crystal & case & functional & remark & result \\
\hline
(2×1)-reconstructed Si$_{0.5}$Ge$_{0.5}$(100) with each dimer atom capped by one H & reaction Ge-H* + GeH4 → Ge-GeH3* + H2, 1.22 nm² supercell, gas pressure 10 Pa & transition-state theory on rev-vdW-DF2//r²SCAN+rVV10 & this method missed its lab check on sticking probabilities; one random arrangement of the alloy & lg(r$_{net}$ / s⁻¹) per site, competing pathways excluded, T = 150 °C -17.2; lg(r$_{net}$ / s⁻¹) per site, competing pathways excluded, T = 250 °C -13.4; lg(r$_{net}$ / s⁻¹) per site, competing pathways excluded, T = 350 °C -10.9; lg(r$_{net}$ / s⁻¹) per site, competing pathways excluded, T = 450 °C -9.0 \\
amorphous Si$_{3}$N$_{4}$ film surface with NH$_{2}$ and NH site densities of 4.3 and 4.3 nm⁻², respectively & reaction [C2H3O2]* + HfCp(NMe2)3 → NMe2* + [C2H3O2]Hf(C5H5)(NMe2)2 (HfCp(NMe2)3 = (cyclopentadienyl)tris(dimethylamido)hafnium) at a full inhibitor layer of acetic acid (bound by AcOH + NH2* → C2H3O2* + NH3; 4.3 per nm²), less one molecule per cell,, 1.16 nm² supercell, gas pressure 10 Pa & transition-state theory on optB88-vdW//r²SCAN+rVV10 & not checked against measurements; from a constrained structure, not a true saddle; its edge-sharing tetrahedra may be unusually reactive; one patch of a glass that a learned potential made; the separated products may be too high; the slab has a lower form; with estimated vibrations & lg(r$_{net}$ / s⁻¹) per site, competing pathways excluded, T = 150 °C -12.4; lg(r$_{net}$ / s⁻¹) per site, competing pathways excluded, T = 250 °C -11.0; lg(r$_{net}$ / s⁻¹) per site, competing pathways excluded, T = 350 °C -10.0 \\
clean Mo(110) surface & reaction Mo-[C5H13O2Si]* + MoO2Cl2 → Mo-MoOCl2(O[C5H13O2Si])* at a full inhibitor layer of trimethoxy(propyl)silane (bound by Si(nPr)(OMe)3 → SiC5H13O2* + CH2O* + ½ H2; 2.0 per nm²), 1.54 nm² supercell, gas pressure 10 Pa & transition-state theory on rev-vdW-DF2//r²SCAN+rVV10 & not checked against measurements; from a constrained structure, not a true saddle; the adsorbed precursor is ionized, so this holds only at about one per cell; the product can fall back, so it assumes a further step that takes 1 s; the top may be a constrained point on the way into the layer; with estimated vibrations & lg(r$_{net}$ / s⁻¹) per site, competing pathways excluded, T = 250 °C 1.9; lg(r$_{net}$ / s⁻¹) per site, competing pathways excluded, T = 400 °C -1.6; lg(r$_{net}$ / s⁻¹) per site, competing pathways excluded, T = 550 °C -3.9 \\
amorphous HfO2 with 6.7 OH per nm² & reaction HfCl4 → HfCl3* + Cl* at a full inhibitor layer of trimethoxy(propyl)silane (bound by Si(nPr)(OMe)3 + H* → SiC5H13O2* + CH4O; 2.5 per nm²), 1.19 nm² cell, gas at 10 Pa & transition-state theory on ωB97M-V//r²SCAN+rVV10 & not checked against measurements; from a constrained structure, not a true saddle; in the adsorbed product the ligand only bridges to the surface; one patch of a glass that a learned potential made; the product can fall back, so it assumes a further step that takes 1 s; the top may be a constrained point on the way into the layer; with estimated vibrations & lg(r$_{net}$ / s⁻¹) per site, competing pathways excluded, T = 150 °C 3.4; lg(r$_{net}$ / s⁻¹) per site, competing pathways excluded, T = 250 °C 1.3; lg(r$_{net}$ / s⁻¹) per site, competing pathways excluded, T = 350 °C -1.1 \\
hydroxylated m-ZrO$_{2}$(-111) with 4.5 bridging OH/nm² & reaction O-H* + Hf(NMe2)4 → O-Hf(NMe2)3* + HNMe2 (Hf(NMe2)4 = tetrakis(dimethylamido)hafnium) at a full inhibitor layer of aniline (bound by aniline + OH* → C6H6N* + H2O; 2.3 per nm²), less one molecule per cell,, 1.33 nm² supercell, gas pressure 10 Pa & transition-state theory on HSE06-D3(BJ)//r²SCAN+rVV10 & not checked against measurements; other bonds change too; with estimated vibrations & lg(r$_{net}$ / s⁻¹) per site, competing pathways excluded, T = 150 °C 4.1; lg(r$_{net}$ / s⁻¹) per site, competing pathways excluded, T = 250 °C 4.1; lg(r$_{net}$ / s⁻¹) per site, competing pathways excluded, T = 350 °C 4.0 \\
amorphous SiO$_{2}$ with 4.1×10¹⁴ OH/cm² & reaction O-H* + Hf(MeCp)2Me(OMe) → O-Hf(MeCp)2(OMe)* + CH4 (Hf(MeCp)2Me(OMe) = methoxo(methyl)bis(methylcyclopentadienyl)hafnium) at a full inhibitor layer of (dimethylamino)trimethylsilane (bound by SiMe3(NMe2) + H* → SiC3H9* + C2H7N; 2.8 per nm²), less one molecule per cell,, 1.45 nm² supercell, gas pressure 10 Pa & transition-state theory on HSE06-D3(BJ)//r²SCAN+rVV10 & not checked against measurements; one patch of a glass that a learned potential made; the slab has a lower form; with estimated vibrations & lg(r$_{net}$ / s⁻¹) per site, competing pathways excluded, T = 150 °C -9.0; lg(r$_{net}$ / s⁻¹) per site, competing pathways excluded, T = 250 °C -8.0; lg(r$_{net}$ / s⁻¹) per site, competing pathways excluded, T = 350 °C -7.3 \\
clean Ru(0001) surface & reaction HfI4 → HfI3* + I* at a full inhibitor layer of butanethiol (bound by BuSH → C4H9S* + ½ H2; 5.7 per nm²), less one molecule per cell,, 1.57 nm² supercell, gas pressure 10 Pa & transition-state theory on optB88-vdW//r²SCAN+rVV10 & not checked against measurements; from a constrained structure, not a true saddle; the final products' energy is unknown; the top may be a constrained point on the way into the layer; with estimated vibrations & lg(r$_{net}$ / s⁻¹) per site, competing pathways excluded, T = 150 °C -32.0; lg(r$_{net}$ / s⁻¹) per site, competing pathways excluded, T = 250 °C -26.2; lg(r$_{net}$ / s⁻¹) per site, competing pathways excluded, T = 350 °C -22.2 \\
clean W(110) surface & reaction [C2H5O]* + MoOCl4 → Cl* + [C2H5O]MoOCl3 at a full inhibitor layer of ethanol (bound by EtOH → C2H5O* + ½ H2; 6.7 per nm²), 1.48 nm² supercell, gas pressure 10 Pa & transition-state theory on optB88-vdW//r²SCAN+rVV10 & not checked against measurements; a lower path may exist; each molecule is taken to wait as the bound ion; other bonds change too; the adsorbed precursor is ionized, so this holds only at about one per cell; with estimated vibrations & lg(r$_{net}$ / s⁻¹) per site, competing pathways excluded, T = 250 °C 1.3; lg(r$_{net}$ / s⁻¹) per site, competing pathways excluded, T = 400 °C 4.1; lg(r$_{net}$ / s⁻¹) per site, competing pathways excluded, T = 550 °C 4.1 \\
amorphous Al$_{2}$O$_{3}$ with 7.2×10¹⁴ OH/cm² & reaction O-H* + Ru(tmm)(CO)3 → O-Ru(CO)3(tmm·H)* (Ru(tmm)(CO)3 = tricarbonyl(trimethylenemethane)ruthenium), 1.11 nm² supercell, gas pressure 10 Pa & transition-state theory on ωB97M-V//r²SCAN+rVV10 & r2SCAN+rVV10 missed its lab check on sticking probabilities; a lower path may exist; one patch of a glass that a learned potential made; the product can fall back, so it assumes a further step that takes 1 s; the slab has a lower form; with estimated vibrations & lg(r$_{net}$ / s⁻¹) per site, competing pathways excluded, T = 150 °C -10.6; lg(r$_{net}$ / s⁻¹) per site, competing pathways excluded, T = 250 °C -11.3; lg(r$_{net}$ / s⁻¹) per site, competing pathways excluded, T = 350 °C -11.7; lg(r$_{net}$ / s⁻¹) per site, competing pathways excluded, T = 450 °C -12.0 \\
clean Cu(111) surface & reaction RuO4 → RuO3* + O* at a full inhibitor layer of benzenethiol (bound by PhSH → C6H5S* + ½ H2; 5.4 per nm²), 1.48 nm² supercell, gas pressure 10 Pa & transition-state theory on rev-vdW-DF2//r²SCAN+rVV10 & not checked against measurements; from a constrained structure, not a true saddle; the adsorbed precursor is ionized, so this holds only at about one per cell; the final products' energy is unknown; the top may be a constrained point on the way into the layer; with estimated vibrations & lg(r$_{net}$ / s⁻¹) per site, competing pathways excluded, T = 150 °C -37.5; lg(r$_{net}$ / s⁻¹) per site, competing pathways excluded, T = 250 °C -30.2; lg(r$_{net}$ / s⁻¹) per site, competing pathways excluded, T = 350 °C -25.2 \\
OH-terminated a-WO$_{3}$ (4.1 OH/nm²) as a model for tungsten native oxide & reaction O-[C3H9Si]* + MoCl5 → O-MoCl4* + [C3H9Si]Cl at a full inhibitor layer of (dimethylamino)trimethylsilane (bound by SiMe3(NMe2) + H* → SiC3H9* + C2H7N; 2.7 per nm²), 1.46 nm² supercell, gas pressure 10 Pa & transition-state theory on r²SCAN+rVV10 & not checked against measurements; a surface atom is drawn up, over an unknown barrier; an unconfirmed saddle; one patch of a glass that a learned potential made; with estimated vibrations & lg(r$_{net}$ / s⁻¹) per site, competing pathways excluded, T = 250 °C -20.6; lg(r$_{net}$ / s⁻¹) per site, competing pathways excluded, T = 400 °C -16.3; lg(r$_{net}$ / s⁻¹) per site, competing pathways excluded, T = 550 °C -13.6 \\
bare (100) face of TiN & reaction [C2H3O2]* + Ru(PhEt)(Et-chd) → [C2H3O2]Ru(PhEt)* + Et-chd (Ru(PhEt)(Et-chd) = (1-ethyl-1,4-cyclohexadiene)(ethylbenzene)ruthenium) at a full inhibitor layer of acetic acid (bound by AcOH → C2H3O2* + ½ H2; 5.6 per nm²), 1.78 nm² supercell, gas pressure 10 Pa & transition-state theory on rev-vdW-DF2//r²SCAN+rVV10 & not checked against measurements; from a constrained structure, not a true saddle; its electronic state is in doubt; the final products' energy is unknown; with estimated vibrations & lg(r$_{net}$ / s⁻¹) per site, competing pathways excluded, T = 150 °C -59.8; lg(r$_{net}$ / s⁻¹) per site, competing pathways excluded, T = 250 °C -48.6; lg(r$_{net}$ / s⁻¹) per site, competing pathways excluded, T = 350 °C -41.0 \\
amorphous TiO2 with 4.1 OH per nm² & reaction AcOH → OAc* + H* (by O-H scission; AcOH = acetic acid), 1.46 nm² cell, gas at 10 Pa & transition-state theory on rev-vdW-DF2//r²SCAN+rVV10 & this method missed its lab check on sticking probabilities; one patch of a glass that a learned potential made; the product can fall back, so it assumes a further step that takes 1 s; with estimated vibrations & lg(r$_{net}$ / s⁻¹) per site, competing pathways excluded, T = 150 °C -2.7; lg(r$_{net}$ / s⁻¹) per site, competing pathways excluded, T = 250 °C -4.9; lg(r$_{net}$ / s⁻¹) per site, competing pathways excluded, T = 350 °C -6.5; lg(r$_{net}$ / s⁻¹) per site, competing pathways excluded, T = 450 °C -7.6 \\
clean Pt(111) surface & reaction Ru(tmm)(CO)3 → Ru(tmm)(CO)2* + CO* (Ru(tmm)(CO)3 = tricarbonyl(trimethylenemethane)ruthenium) at a full inhibitor layer of (dimethylamino)trimethylsilane (bound by SiMe3(NMe2) → SiC5H14N* + ½ H2; 1.8 per nm²), less one molecule per cell,, 1.67 nm² supercell, gas pressure 10 Pa & transition-state theory on optB88-vdW//r²SCAN+rVV10 & not checked against measurements; the product can fall back, so it assumes a further step that takes 1 s; with estimated vibrations & lg(r$_{net}$ / s⁻¹) per site, competing pathways excluded, T = 150 °C 0.6; lg(r$_{net}$ / s⁻¹) per site, competing pathways excluded, T = 250 °C 0.7; lg(r$_{net}$ / s⁻¹) per site, competing pathways excluded, T = 350 °C 0.8 \\
Cu$_{2}$O(100) surface bearing 5.6 bridging OH groups per nm², representing the native oxide of copper & reaction Hf(NEtMe)4 → Hf(NEtMe)3* + NEtMe* (with further changes of bonds; Hf(NEtMe)4 = tetrakis(ethylmethylamido)hafnium), 1.43 nm² supercell, gas pressure 10 Pa & transition-state theory on r²SCAN+rVV10 & this method missed its lab check on sticking probabilities; a higher saddle may lie on the way; an unconfirmed saddle; from a constrained structure, not a true saddle; other bonds change too; the product can fall back, so it assumes a further step that takes 1 s; with estimated vibrations & lg(r$_{net}$ / s⁻¹) per site, competing pathways excluded, T = 150 °C 4.1; lg(r$_{net}$ / s⁻¹) per site, competing pathways excluded, T = 250 °C 3.7; lg(r$_{net}$ / s⁻¹) per site, competing pathways excluded, T = 350 °C 1.7; lg(r$_{net}$ / s⁻¹) per site, competing pathways excluded, T = 450 °C -0.9 \\
OH- and H-passivated Si(100)-(2×1) with one of each on every dimer and the OH groups lined up on a single side of the row & reaction Si-H* + Ru(EtCp)2 → Si-Ru(EtCp)* + EtCpH (Ru(EtCp)2 = bis(ethylcyclopentadienyl)ruthenium) at a full inhibitor layer of (dimethylamino)trimethylsilane (bound by SiMe3(NMe2) + H* → SiC3H9* + C2H7N; 3.4 per nm²), less one molecule per cell,, 1.18 nm² supercell, gas pressure 10 Pa & transition-state theory on rev-vdW-DF2//r²SCAN+rVV10 & not checked against measurements; with estimated vibrations & lg(r$_{net}$ / s⁻¹) per site, competing pathways excluded, T = 150 °C -34.9; lg(r$_{net}$ / s⁻¹) per site, competing pathways excluded, T = 250 °C -28.9; lg(r$_{net}$ / s⁻¹) per site, competing pathways excluded, T = 350 °C -24.8 \\
bare TiSi$_{2}$(001) in the C54 phase & reaction [C4H7O]* + Ru(tmm)(CO)3 → [C4H7O]Ru(tmm)(CO)2* + CO (Ru(tmm)(CO)3 = tricarbonyl(trimethylenemethane)ruthenium) at a full inhibitor layer of butanal (bound by butanal → C4H7O* + H*; 3.8 per nm²), 1.57 nm² supercell, gas pressure 10 Pa & transition-state theory on optB88-vdW//r²SCAN+rVV10 & not checked against measurements; from a constrained structure, not a true saddle; the constraint may raise the top; the slab has a lower form; with estimated vibrations & lg(r$_{net}$ / s⁻¹) per site, competing pathways excluded, T = 150 °C -22.2; lg(r$_{net}$ / s⁻¹) per site, competing pathways excluded, T = 250 °C -18.4; lg(r$_{net}$ / s⁻¹) per site, competing pathways excluded, T = 350 °C -15.8 \\